Calculated properties

platinum palladium nickel silicide (Pt$_{2}$PdNiSi$_{4}$) in Pm, -2% biaxial strain in the (100) plane | MACE-MPA-0 (machine-learned potential) | atomic volume 14 A^3/atom
ordered Sn$_{0.1}$Si$_{0.4}$Ge$_{0.5}$ in I$\bar{4}$m2, -1% uniaxial strain along [001] | PBE | atomic volume 23 A^3/atom